DFT results

| Crystal | Case | Method | Remark | Work function Φ of the uncoated substrate [eV] |
|---|---|---|---|---|
| clean RuO2(110) surface | ordered monolayer of the alcohol C4H10O (R-OH → RO* + H*, R = butyl, H* on a surface anion), packing density 2.55 molecules/nm², 1 per supercell | optB88-vdW on rev-vdW-DF2 geometries | not checked against measurements; r2SCAN+rVV10's magnetism here may be an artefact; noisy by about 0.05 eV | 5.75 |
| clean NiAl(110) surface | ordered monolayer of the alkyne C14H26 (R-C≡CH → RCC* + ½ H2, R = dodecyl), packing density 3.46 molecules/nm², 2 per supercell | optB88-vdW on rev-vdW-DF2 geometries | not checked against measurements; noisy by about 0.05 eV | 4.90 |
| clean Ir(111) | ordered monolayer of the phosphonic acid C6H7O3P (R-PO(OH)2 → RPO3H* + ½ H2, R = phenyl), packing density 5.24 molecules/nm², 2 per supercell | BEEF-vdW on rev-vdW-DF2 geometries | not checked against measurements | 5.71 |
| bare Cu(110) | ordered monolayer of the thiol C18H38S (R-SH → RS* + ½ H2, R = octadecyl), 5.58 molecules per nm², 1 per cell | rev-vdW-DF2 | not checked against measurements | 4.72 |
| bare Pt(111) | ordered monolayer of the phosphonic acid C18H39O3P (R-PO(OH)2 → RPO3* + H2, R = octadecyl), 3.75 molecules per nm², 1 per cell | optB88-vdW on rev-vdW-DF2 geometries | not checked against measurements; noisy by about 0.05 eV | 6.00 |
| clean Al(111) | ordered monolayer of the thiol C11H24OS (R-SH → RS* + ½ H2, R = 11-hydroxyundecyl), packing density 3.63 molecules/nm², 1 per supercell | r2SCAN+rVV10 on rev-vdW-DF2 geometries | not checked against measurements | 4.17 |
| bare θ-TaN(0001), ending in Ta | ordered monolayer of the amine C12H27N (R-NH2 → RNH2*, R = dodecyl), 4.48 molecules per nm², 1 per cell | BEEF-vdW on rev-vdW-DF2 geometries | not checked against measurements | 5.26 |
| clean Au(111) | ordered monolayer of the alkyne C12H5F17 (R-C≡CH → RCC* + ½ H2, R = 1H,1H,2H,2H-perfluorodecyl), packing density 2.75 molecules/nm², 1 per supercell | optB88-vdW on rev-vdW-DF2 geometries | not checked against measurements; noisy by about 0.05 eV; without the herringbone reconstruction | 5.49 |
| bare Mo(110) | ordered monolayer of the alcohol C10H5F17O (R-OH → RO* + ½ H2, R = 1H,1H,2H,2H-perfluorodecyl), 2.86 molecules per nm², 1 per cell | optB88-vdW on rev-vdW-DF2 geometries | not checked against measurements; noisy by about 0.05 eV | 4.84 |
| clean ZrN(100) surface | ordered monolayer of the carboxylic acid C9H18O2 (R-COOH → RCOO* + ½ H2, R = octyl), packing density 3.18 molecules/nm², 1 per supercell | optB88-vdW on rev-vdW-DF2 geometries | not checked against measurements; noisy by about 0.05 eV | 2.70 |
| clean Pd(111) | ordered monolayer of the carboxylic acid C7H6O2 (R-COOH → RCOO* + ½ H2, R = phenyl), packing density 5.09 molecules/nm², 2 per supercell | rev-vdW-DF2 | not checked against measurements; r2SCAN+rVV10's magnetism here may be an artefact | 5.59 |
| clean Re(0001) | ordered monolayer of the thiol C6H6S (R-SH → RS* + ½ H2, R = phenyl), packing density 3.81 molecules/nm², 2 per supercell | rev-vdW-DF2 | not checked against measurements | 5.28 |